HSE12s gives the (311) surface plane of Cu3Au-type VIr₃ (film 6.9 angstroms in thickness) a calculated band gap of 0.00 eV.

HSE06 hybrid DFT gives wolframite-type ScTaO₄ a calculated band gap of 5.77 eV.

LAK predicts that the La-Pd-Rh compound La₄Pd₃Rh in Cm has a calculated band gap of 0.00 eV.

r2SCAN meta-GGA predicts that the (010) surface plane of rhodium zinc boride Rh₆Zn₅B in Immm (film 8.9 angstroms in thickness) has a calculated band gap of 0.00 eV.